With r²SCAN, we obtain for the Li2SrGeS4 (110) surface (I-42m, tetragonal) (outermost layer half a plane of Li, subsurface S) a tensile surface stress τ averaged over in-plane directions of 0.3 N/m.
With HSE06, we obtain for O-site N in MgTeO4 (P2/c, monoclinic) (4g site at (0.28, 0.4, 0.07)) (remark: further charges may be stable) an acceptor ionization energy (0/1−) of 2.26 eV and an E_c − ε(0/1−) of 1.35 eV.
With HSE06, we obtain for an O-on-N antisite defect in C12H16CaK2N12O16 (C2/m, monoclinic) (4g site at (0, 0.15, 0)) an ε(1+/1−) − E_v of 4.24 eV and an E_c − ε(1+/1−) of 1.96 eV.
With HSE06, we obtain for C on O's site next to Hf on Ga's site in β-Ga2O3 (C2/m) (remark: shallow levels aren't counted) a most negative stable charge state of -1 e.
With r2SCAN+rVV10, we obtain for the Cu2CdSnTe2Se2 (010) surface (Fmm2, orthorhombic) (outermost layer CdSnSe2, subsurface Cu2Te2) an E_vac − E_F of 5.10 eV.
With r²SCAN, we obtain for the Sr2TmTaO6 (001) surface (P2_1/c, monoclinic) (outermost layer O, subsurface 2 Sr, from the bulk band edges) (remark: 4f levels left out) a VBM depth below vacuum of 4.52 eV.
With DD-RSH-CAM, we obtain for the S vacancy in YCuS2 (Pnma, orthorhombic) (multiplicity 4, Wyckoff letter c, fractional position 0.3, 0.25, 0.26) (remark: further charges may be stable) an ε(2+/1+) − E_v of 1.64 eV, an E_c − ε(2+/1+) of 1.46 eV, an ε(1+/0) − E_v of 1.65 eV and a donor ionization energy (1+/0) of 1.45 eV.
With r²SCAN, we obtain for migration of the vanadium interstitial in diamond-cubic Si (neutral charge state, unpaired electrons: 1) (remark: If the spin changes on the way, to 5 unpaired electrons, the barrier in r2SCAN could be as low as 1.18 eV; In HSE06 the form with 5 unpaired electrons is 0.09 eV lower, and its own barrier is 1.00 eV; If the spin changes on the way, to 3 unpaired electrons, the barrier in r2SCAN could be as low as 1.38 eV; If the spin changes on the way, to 3 unpaired electrons, the barrier in HSE06 could be as low as 1.12 eV) a migration energy barrier for 3D percolation of 1.61 eV.
With r2SCAN with HSE06 band edges, we obtain for interstitial H in monoclinic AlNbO4 (C2/m) (in the growth that favours it most) a defect formation energy of the +1 charge state for E_F at the valence band edge of -2.60 eV, a defect formation energy of the 0 charge state for E_F at the valence band edge of 1.08 eV and a defect formation energy of the -1 charge state for E_F at the valence band edge of 5.51 eV.
With HSE06, we obtain for migration of the Si interstitial in orthorhombic YF3 (Pnma, orthorhombic) (4+ charge state) (remark: 1 of the search's elastic bands or relaxations gave no result, which could hide a lower path) a migration energy barrier along the [0 1 0] direction of 2.35 eV.
With r²SCAN, we obtain for the Mg2CdO3 (10-11) surface (P-3m1, trigonal) (outermost layer half a plane of O, subsurface Cd, from the bulk band edges) an electron affinity (EA) of 2.81 eV.
With r2SCAN with HSE06 band edges, we obtain for Zr on Zn's site in ZnInGaO4 (R3m) (in the growth that favours it most) (remark: further charges may be stable) a midgap formation energy of -1.63 eV.